crystal, system, method, remark, quadrupole coupling C_Q of ¹⁷O [MHz]
amorphous oxide with a metal composition of In:Ga:Zn = 4:1:1, "O atom (bonded to 4 In; 3.34 Å from the defect) at an O vacancy (charge +2; the missing O was bonded to 3 In and 1 Zn; nearest metals Zn at 2.1 Å, In at 2.4 Å, In at 2.7 Å, In at 2.8 Å and Ga at 3.2 Å)", HSE06 on r²SCAN geometries, "such values missed their lab check; a learned potential made the glass; includes a lasting rearrangement of the glass; the sign means little, as η is near 1", 2.63